crystal	symmetry	case	functional	remark	result	observed
SrAu2ZnGa	I-4m2, tetragonal	-	r2SCAN meta-GGA	-	lattice parameter a 4.375 angstrom; c lattice constant 11.27 angstrom	-
Mg12RhIn3	P4/mmm	-	r2SCAN meta-GGA	-	lattice parameter a 4.363 angstrom; c lattice constant 17.61 angstrom	-
TiVO3	R3c, rhombohedral	-	r2SCAN meta-GGA	-	lattice parameter a 5.035 angstrom; c lattice constant 14.04 angstrom	-
IrCo10Ni3	P3m1, trigonal	point defect Cu_Ni (site 1 of 3), 11.1% Cu doping	DFT (PBEsol)	-	lattice parameter a 2.503 angstrom; c lattice constant 27.93 angstrom; average distance from the dopant site to its 12 nearest neighbors 2.489 angstrom; relative change in volume per atom 0.154 %	-
In5Ga3Te4Se4	Cm, monoclinic	-	r²SCAN+D3(BJ)	-	lattice parameter a 12.92 angstrom; b-axis lattice constant 4.127 angstrom; c lattice constant 17.67 angstrom; ρ 5.682 g/cm3; avg. NN distance rNN 2.639 angstrom; interaxial angle β in the conventional cell 93.42 deg	-
Ag2PdSn	P-6m2	In substituting for Pd, 1 in 9	r2SCAN meta-GGA	-	lattice parameter a 3.043 angstrom; c lattice constant 9.449 angstrom; average distance from the dopant site to its 12 nearest neighbors 2.938 angstrom; relative change in volume per atom 0.867 %	-
Mg6Nb4O15F	Cm, monoclinic	-	DFT (PBEsol)	-	lattice parameter a 11.64 angstrom; b-axis lattice constant 6.133 angstrom; c lattice constant 10.36 angstrom	-
SrPdZnGe2	I-4m2, tetragonal	-	r2SCAN meta-GGA	-	lattice parameter a 4.310 angstrom; c lattice constant 10.64 angstrom	-
CdZn3SeTe3	R3m, rhombohedral	point defect Bi_Te (site 3 of 3), substitution level 1/12	r2SCAN meta-GGA	-	lattice parameter a 4.320 angstrom; c lattice constant 42.70 angstrom; average distance from the dopant site to its 4 nearest neighbors 2.681 angstrom; relative change in volume per atom 0.445 %	-
paramontroseite VO2	Pnma, orthorhombic	point defect Ru_V, 12.5% Ru doping	r2SCAN meta-GGA	doubtful	lattice parameter a 9.304 angstrom; b-axis lattice constant 2.841 angstrom; c lattice constant 4.822 angstrom; average distance from the dopant site to its 6 nearest neighbors 1.994 angstrom; relative change in volume per atom 0.716 %	-
In3PAs2	P21, monoclinic	-	r2SCAN meta-GGA	-	lattice parameter a 4.262 angstrom; b-axis lattice constant 7.001 angstrom; c lattice constant 11.28 angstrom	-
Sr2CoReO6	P21/c, monoclinic	-	r2SCAN meta-GGA	not the ground state	lattice parameter a 5.610 angstrom; b-axis lattice constant 5.557 angstrom; c lattice constant 9.619 angstrom	-
Nb5WMo4	P4/mmm, tetragonal	-	r2SCAN meta-GGA	-	lattice parameter a 3.220 angstrom; c lattice constant 16.12 angstrom; ρ 10.26 g/cm3; avg. NN distance rNN 2.788 angstrom; smallest interatomic separation 2.786 angstrom	-
Heusler FeCo2Ge	Fm-3m, cubic	-	DFT (PBEsol)	-	lattice parameter a 5.650 angstrom	a = 5.743 Å
BeP2	C2/c	Mg substituting for Be (site 2 of 2), 1 in 8	r2SCAN meta-GGA	-	lattice parameter a 10.20 angstrom; b-axis lattice constant 10.21 angstrom; c lattice constant 8.055 angstrom; average distance from the dopant site to its 4 nearest neighbors 2.399 angstrom; relative change in volume per atom 4.898 %	-
ζ-Cu10Sn3	P63/m, hexagonal	point defect Ga_Sn, substitution level 1/6	r2SCAN meta-GGA	-	lattice parameter a 7.204 angstrom; c lattice constant 7.830 angstrom; average distance from the dopant site to its 13 nearest neighbors 2.696 angstrom; relative change in volume per atom -1.801 %	-
Mg2HgZnSe4	I-42m, tetragonal	point defect Be_Mg, substitution level 1/8	r2SCAN meta-GGA	-	lattice parameter a 5.919 angstrom; c lattice constant 11.59 angstrom; average distance from the dopant site to its 4 nearest neighbors 2.291 angstrom; relative change in volume per atom -2.579 %	-
CaSnO3	R-3, rhombohedral	point defect Sc_Sn, substitution level 1/8	r2SCAN meta-GGA	-	lattice parameter a 5.510 angstrom; c lattice constant 15.28 angstrom; average distance from the dopant site to its 6 nearest neighbors 2.131 angstrom; relative change in volume per atom 0.107 %	-
Ru3CuAl4	P4/mmm	Zn substituting for Al, 25% Zn	r2SCAN meta-GGA	-	lattice parameter a 4.180 angstrom; c lattice constant 6.028 angstrom; average distance from the dopant site to its 14 nearest neighbors 2.750 angstrom; relative change in volume per atom -0.022 %	-
D019 MoCo3	P63/mmc	-	r2SCAN meta-GGA	-	lattice parameter a 5.047 angstrom; c lattice constant 4.113 angstrom	a = 5.13, c = 4.119 Å (κ, MgCd3 type)
perovskite CsCaH3	-	-	r2SCAN meta-GGA	-	lattice parameter a 4.608 angstrom	a = 4.617 Å (cubic perovskite, 298 K, XRD)
V7Rh	Im-3m, cubic	point defect Pt_Rh, substitution level 1/4	r2SCAN meta-GGA	-	lattice parameter a 5.958 angstrom; average distance from the dopant site to its 8 nearest neighbors 2.610 angstrom; relative change in volume per atom 0.299 %	-
9R-BaRuO3	-	point defect La_Ba (site 2 of 2), substitution level 1/6	r2SCAN meta-GGA	-	lattice parameter a 5.730 angstrom; c lattice constant 21.51 angstrom; average distance from the dopant site to its 12 nearest neighbors 2.878 angstrom; relative change in volume per atom -0.965 %	-
D019 WCo3	-	-	DFT (PBEsol)	-	lattice parameter a 5.046 angstrom; c lattice constant 4.044 angstrom	a = 5.12, c = 4.12 Å (DO19)